Calculated properties

With PW6B95-D3(BJ)//ωB97X-D3(BJ), we obtain for the reactant complex of the gas-phase oxidative addition Ir(Me-amd)(CO) + HCl → IrH(Me-amd)Cl(CO) (singlet; Me-amd: N,N'-dimethylacetamidinate) (remark: not checked against measurements) a ΔH_298 with respect to the isolated reactants of -81.4 kJ/mol.